At the r2SCAN level, a (201)-oriented surface of Cr2V2C3 [C2/m] shows a work function φ of 4.1 eV.
At the r2SCAN level, a (111)-oriented surface of osmium digermanide [C2/m] shows a work function φ of 4.8 eV.
According to r2SCAN, a (10-10)-oriented surface of Pt3Li4Si [R32] has a work function φ of 3.6 eV.
At the r2SCAN level, a (012)-oriented surface of Al3FeTc2 [Pmmm] shows a work function φ of 4.4 eV.
At the r2SCAN level, a (102)-oriented surface of Ga3Co2Mn [P4/mmm] shows a work function φ of 4.5 eV.
According to r2SCAN, a (31-2)-oriented surface of Ti4FeS8 [C2/m] has a work function φ of 5.1 eV.
According to r2SCAN, a (311)-oriented surface of TaTiSi [Fmmm] has a work function φ of 4.3 eV.
At the r2SCAN level, the (211) surface of Zr2Co2Zn [P4/mbm] shows a work function φ of 4.0 eV.
At the PBEsol level, a (111)-oriented surface of Al2PtLi [Fm-3m] shows a work function φ of 3.4 eV.
According to r2SCAN, the (111) surface of MnZnSb [P21/m] has a work function φ of 4.4 eV.
According to r2SCAN, a (012)-oriented surface of MoNb2Ti3 [P2_1/m] has a work function φ of 4.2 eV.
At the r2SCAN level, a (114)-oriented surface of TiZrAs [I4/mmm] shows a work function φ of 3.5 eV.
At the r2SCAN level, a (101)-oriented surface of PtFe2 [I4/mmm] shows a work function φ of 4.3 eV.
According to r2SCAN, the (011) surface of Tm6Ni2Hg [Immm] (no spin) has a work function φ of 3.2 eV.
According to r2SCAN, a (001)-oriented surface of Sc6BiTe4 [Cmcm] has a work function φ of 2.9 eV.
At the r2SCAN+rVV10 level, a (010)-oriented surface of CuKSe2 [Pmmm] shows a work function φ of 2.0 eV.
According to r2SCAN, the (11-23) surface of Sr3Co2O6 [R-3c] has a work function φ of 4.3 eV.
At the r2SCAN+rVV10 level, a (001)-oriented surface of SnLa2Te [C2/c] shows a work function φ of 3.6 eV.
According to r2SCAN, a (10-12)-oriented surface of Ti4AlN3 MAX phase has a work function φ of 3.3 eV.
At the r2SCAN level, a (10-11)-oriented surface of Ir3Si2 [P-3m1] shows a work function φ of 5.1 eV.
According to r2SCAN, a (111)-oriented surface of PbNi2Sc2 [Cmmm] (treated as non-magnetic) has a work function φ of 3.8 eV.
According to r2SCAN, a (110)-oriented surface of rhenium dinitride [P2_1/c] has a work function φ of 5.7 eV.
At the r2SCAN level, a (10-10)-oriented surface of Ni9NbSc2 [P6_3/mmc] (treated as non-magnetic) shows a work function φ of 4.5 eV.
According to r2SCAN, the (112) surface of V3Ru4Si [P4/mmm] has a work function φ of 4.6 eV.
According to r2SCAN, a (110)-oriented surface of ZnTcHf2 [Fm-3m] has a work function φ of 4.3 eV.
At the r2SCAN level, the (10-10) surface of CrOs3 [P63/mmc] shows a work function φ of 5.0 eV.
At the r2SCAN level, a (100)-oriented surface of CoTi5 [Cmcm] (treated as non-magnetic) shows a work function φ of 3.1 eV.
According to r2SCAN, a (10-12)-oriented surface of VTi4Ge3 [P-31m] has a work function φ of 4.3 eV.
According to r2SCAN, a (111)-oriented surface of Al2Pd2La [P4/nmm] has a work function φ of 3.7 eV.
According to r2SCAN, a (0001)-oriented surface of CoV8 [R-3] has a work function φ of 3.7 eV.
According to r2SCAN, a (214)-oriented surface of Au3NiSc4 [P4/mmm] (treated as non-magnetic) has a work function φ of 3.5 eV.
According to r2SCAN, a (001)-oriented surface of In3Mn [P4_2/mnm] has a work function φ of 4.1 eV.